Calculated properties

We ran r2SCAN on HSE06 geometries on a substitutional Fe impurity at the Ga site paired with a N vacancy in wurtzite gallium nitride (charge +1, spin 5/2, about Cs symmetry, nucleus: N with 1 Fe at 1.94 Å and 3 Ga at 1.95 to 1.96 Å, 1.94 Å from the atom with the most spin) (remark: in a test radical the isotropic part was over 25% off the all-electron value) and found that its isotropic part of the nitrogen-14 hyperfine tensor is 5.99 MHz and its dipolar hyperfine coupling T of ¹⁴N (A∥ = A_iso + 2T) is 0.87 MHz. We ran HSE06 on a substitutional Al impurity at the Si site paired with O at an interstitial site in β-silicon nitride (charge 0, spin 1/2, about C1 symmetry, nucleus: N with 1 O at 1.44 Å, 2 Si at 1.78 to 1.81 Å and 1 Al at 1.99 Å, 1.44 Å from the atom with the most spin) and found that its isotropic part of the nitrogen-14 hyperfine tensor is 1.74 MHz, its dipolar hyperfine coupling T of ¹⁴N (A∥ = A_iso + 2T) is 3.45 MHz, its ¹⁴N quadrupole coupling constant e²qQ/h is 5.54 MHz, its quadrupole asymmetry parameter is 0.41, its atomic spin population (Voronoi partitioning) is 0.044 electrons and its atomic s spin population ρ_s (PAW sphere) is 0.001 electrons. When an Al vacancy in wurtzite aluminum nitride (#186) (charge -2, spin 1/2, about Cs symmetry, nucleus: N with 4 Al at 1.89 to 1.90 Å, 2.89 Å from the atom with the most spin, mean of 2 alike) is calculated with DD-PBE0 on HSE06 geometries, the isotropic part of the nitrogen-14 hyperfine tensor is 3.71 MHz, the dipolar hyperfine coupling T of ¹⁴N (A∥ = A_iso + 2T) is 2.06 MHz, the ¹⁴N quadrupole coupling constant e²qQ/h is -0.04 MHz and the atomic spin population (Voronoi partitioning) is 0.034 electrons. When N on O's site next to a vacancy of Mg in MgO (Fm-3m) (charge -2, spin 1/2, about C4v symmetry, nucleus: N with 5 Mg at 2.09 to 2.10 Å, part of the defect and with the most spin) is calculated with HSE06, the isotropic part of the nitrogen-14 hyperfine tensor is 21.3 MHz, the dipolar hyperfine coupling T of ¹⁴N (A∥ = A_iso + 2T) is 37.4 MHz, the ¹⁴N quadrupole coupling constant e²qQ/h is 6.74 MHz, the quadrupole asymmetry parameter is 0.00, the atomic spin population (Voronoi partitioning) is 0.847 electrons and the atomic s spin population ρ_s (PAW sphere) is 0.018 electrons. When Al on Si's site next to a vacancy of O in Si2N2O (Cmc21) (charge 0, spin 1/2, about C1 symmetry, nucleus: N with 3 Si at 1.71 to 1.74 Å, 1.71 Å from the atom with the most spin, the 2nd highest in isotropic coupling's size of 3 such) is calculated with HSE06 (remark: this charge is never the stable one), the isotropic part of the nitrogen-14 hyperfine tensor is 18.4 MHz, the dipolar hyperfine coupling T of ¹⁴N (A∥ = A_iso + 2T) is 3.90 MHz, the ¹⁴N quadrupole coupling constant e²qQ/h is -2.00 MHz, the quadrupole asymmetry parameter is 0.32, the atomic spin population (Voronoi partitioning) is 0.074 electrons and the atomic s spin population ρ_s (PAW sphere) is 0.007 electrons. We ran DD-PBE0 on HSE06 geometries on a substitutional O impurity at the N site in zinc blende boron nitride (charge 0, spin 1/2, about Td symmetry, nucleus: N with 4 B at 1.56 to 1.57 Å, 4.6 Å from the atom with the most spin, mean of 8 alike) (remark: this charge is never the stable one; may not be the lowest state of this charge; not fully relaxed; the cell is far too small for this state) and found that its isotropic part of the nitrogen-14 hyperfine tensor is 8.67 MHz, its dipolar hyperfine coupling T of ¹⁴N (A∥ = A_iso + 2T) is 0.01 MHz, its ¹⁴N quadrupole coupling constant e²qQ/h is 0.02 MHz and its atomic spin population (Voronoi partitioning) is 0.003 electrons. When N at an interstitial site in α-alumina (#167) (charge +1, spin 1, about C1 symmetry, nucleus: N with 1 O at 1.26 Å and 2 Al at 1.90 to 2.15 Å, part of the defect and with the most spin) is calculated with DD-PBE0 on HSE06 geometries (remark: a lower, rearranged state exists; the ground state is unsure), the isotropic part of the nitrogen-14 hyperfine tensor is 21.4 MHz, the dipolar hyperfine coupling T of ¹⁴N (A∥ = A_iso + 2T) is -18.1 MHz, the ¹⁴N quadrupole coupling constant e²qQ/h is 2.37 MHz and the atomic spin population (Voronoi partitioning) is 1.163 electrons.